Computed values

We ran r2SCAN with HSE06's shift on Hf0.51Al0.34Ti0.15O1.83 glass (remark: a learned potential made the glass) and found that its computed Tauc gap is 4.34 eV and its refractive index at 633 nm is 2.024.